First-principles data

HfSnTi2O8 (hafnium tin titanium oxide) (P2)
functional: MACE-MPA-0 (machine-learned potential)
lowest zone-center optical phonon frequency (negative if imaginary): 109.2 cm^-1

NiAs-type NiS, +1% axial strain in the [1-100] direction
functional: DFT (PBEsol)
lowest zone-center optical phonon frequency (negative if imaginary): 84.79 cm^-1

Sn3STe2 (P-3m1)
functional: SevenNet-0 (machine-learned potential)
lowest zone-center optical phonon frequency (negative if imaginary): -55.14 cm^-1

InGa3Sb4 (indium gallium antimonide) (P3m1)
functional: PET-MAD-S 1.6 (machine-learned potential)
lowest zone-center optical phonon frequency (negative if imaginary): 20.94 cm^-1

KRuMnAs2 (potassium ruthenium manganese arsenide) (I-4m2)
functional: PET-OMat-S (machine-learned potential)
lowest zone-center optical phonon frequency (negative if imaginary): 94.66 cm^-1

YScGaN3 (Imm2)
functional: DFT (PBE)
lowest zone-center optical phonon frequency (negative if imaginary): -230.4 cm^-1

ZrMoN2 (zirconium molybdenum nitride) (P4/mmm)
functional: DFT (PBEsol)
lowest zone-center optical phonon frequency (negative if imaginary): -112.7 cm^-1

InAlBi2 intermetallic (P3m1)
functional: PET-OMAD-S (machine-learned potential)
lowest zone-center optical phonon frequency (negative if imaginary): 25.96 cm^-1

YSc2InN4 (yttrium scandium indium nitride) (I4/mmm)
functional: AM05
lowest zone-center optical phonon frequency (negative if imaginary): 104.6 cm^-1

ScTeCl, 2D form, +2.4% in-plane uniaxial strain perpendicular to the shortest lattice vector
functional: DFT-LDA
lowest zone-center optical phonon frequency (negative if imaginary): 28.29 cm^-1

PbSiC2 (R3m)
functional: DFT (PBEsol)
lowest zone-center optical phonon frequency (negative if imaginary): 138.0 cm^-1

Co2PtNi intermetallic (Cmmm)
functional: MACE-MPA-0 (machine-learned potential)
lowest zone-center optical phonon frequency (negative if imaginary): 64.30 cm^-1

hexagonal close-packed Ru, +2.25% (0001) biaxial strain
functional: optB86b-vdW
lowest zone-center optical phonon frequency (negative if imaginary): 190.5 cm^-1

In2S3 (Cc)
functional: DFT (PBEsol)
lowest zone-center optical phonon frequency (negative if imaginary): 46.94 cm^-1
orientationally averaged electronic relative permittivity ε_r,∞: 6.277
long-wavelength refractive index n_∞ averaged over polarisation directions: 2.505
observed: In2S3 (β, I41/amd): electronic permittivity = 6.5 (300 K, n-type); In2S3 (γ, P-3m1): refractive index = 2.84 (300 K, Sb-doped)

Nd2Ru3Fe3Si4 (neodymium ruthenium iron silicide) (P2/m)
functional: PET-OMat-S (machine-learned potential)
lowest zone-center optical phonon frequency (negative if imaginary): 22.65 cm^-1

HgZnS2 (P3m1), +1.5% uniaxial strain along [11-20]
functional: DFT (PBEsol)
lowest zone-center optical phonon frequency (negative if imaginary): 38.97 cm^-1

B2NP (P-6m2)
functional: MACE-MPA-0+D3(BJ) (machine-learned potential)
lowest zone-center optical phonon frequency (negative if imaginary): -223.6 cm^-1

CoPtSi2 (P21)
functional: PET-OMat-S (machine-learned potential)
lowest zone-center optical phonon frequency (negative if imaginary): 78.06 cm^-1

HgZnSe2 (mercury zinc selenide) (R3m)
functional: DFT (PBEsol)
lowest zone-center optical phonon frequency (negative if imaginary): 31.01 cm^-1

Al2NP (P3m1), -2.4% axial strain in the [1-100] direction
functional: PW91
remark: doubtful: the k-mesh, or the interpolation on it, may be too coarse
lowest zone-center optical phonon frequency (negative if imaginary): 147.3 cm^-1

TaMoS4 (tantalum molybdenum sulfide) (P-6m2), +1% (0001) biaxial strain
functional: PBE+D3(BJ)
lowest zone-center optical phonon frequency (negative if imaginary): 26.36 cm^-1

In4P2NSb (Cm)
functional: PET-MAD-S 1.6 (machine-learned potential)
lowest zone-center optical phonon frequency (negative if imaginary): 48.11 cm^-1

TiTaRuCu intermetallic (F-43m), at a pressure of 6 GPa
functional: r2SCAN meta-GGA
lowest zone-center optical phonon frequency (negative if imaginary): 139.3 cm^-1

IrPtCu6 intermetallic (P-6m2)
functional: PET-OMat-S (machine-learned potential)
lowest zone-center optical phonon frequency (negative if imaginary): 75.95 cm^-1

CSi3 (P21/m)
functional: DFT (PBEsol)
lowest zone-center optical phonon frequency (negative if imaginary): -638.9 cm^-1

rhombohedral BiFeO3 (R3c)
functional: PET-OMat-S (machine-learned potential)
lowest zone-center optical phonon frequency (negative if imaginary): 85.78 cm^-1

HfTa2Nb2C5 (hafnium tantalum niobium carbide) (Imm2)
functional: PET-OMAD-S (machine-learned potential)
lowest zone-center optical phonon frequency (negative if imaginary): 90.19 cm^-1

NbSi (niobium silicide) (Cmmm)
functional: DFT (PBE)
lowest zone-center optical phonon frequency (negative if imaginary): -82.88 cm^-1

delta′-LiAl3 (Pm-3m), -0.75% uniaxial strain along [111]
functional: DFT-LDA
lowest zone-center optical phonon frequency (negative if imaginary): 218.6 cm^-1

GaSe (gallium selenide), 2D form
functional: PET-OMAD-S (machine-learned potential)
lowest zone-center optical phonon frequency (negative if imaginary): 49.05 cm^-1

HfTaMo2 intermetallic (P4/mmm)
functional: DFT (PBEsol)
lowest zone-center optical phonon frequency (negative if imaginary): 93.14 cm^-1

SnSi5 (tin silicide) (Imm2), -3% (001) biaxial strain
functional: DFT (PBEsol)
lowest zone-center optical phonon frequency (negative if imaginary): 75.22 cm^-1